Calculated properties

| compound | space group | functional | enthalpy of formation [eV/atom] |
|---|---|---|---|
| yttrium cobalt gallium germanide (YCoGaGe2) | I4mm | r²SCAN | -0.49 |
| Bi1 Cl2 O2 Y1 | P4mm | r²SCAN | -2.42 |
| Pt-Ga-Al compound Pt3Ga2Al2 | R-3m | r²SCAN | -0.81 |
| lead lanthanum fluoride (Pb2LaF7) | I4 | r²SCAN | -3.32 |
| zirconium manganese arsenide (ZrMnAs) | P-62m | r²SCAN | -0.86 |
| cerium phosphide (CeP2) | P21/c | r2SCAN+rVV10 | -1.20 |
| LiZr4Se5 | R3m | r²SCAN | -1.54 |
| P13 Se11 Zr12 | Pmm2 | r²SCAN | -1.28 |
| filled skutterudite NdPt4Ge12 | - | r²SCAN | -0.39 |
| Ba-Ir-Be compound BaIrBe | P4/nmm | r2SCAN+rVV10 | -0.17 |
| Pt-Ga-Al compound Pt3Ga2Al4 | I4/mmm | r²SCAN | -0.86 |
| potassium sodium molybdenum oxide (KNaMoO4) | Cmcm | LDA | -2.27 |